Calculated properties

Ga3AlAs4 [Cm] (+0.5% biaxial strain in the (001) plane) was studied in DFT (PBEsol), where its lowest optical phonon at the zone centre (negative if imaginary) equals 60.63 cm⁻¹.
KNbH3 [Pm-3m] (+2% biaxial strain in the (111) plane, other dimensions held) was studied in DFT (PBEsol), where its lowest optical phonon at the zone centre (negative if imaginary) equals 169.8 cm⁻¹.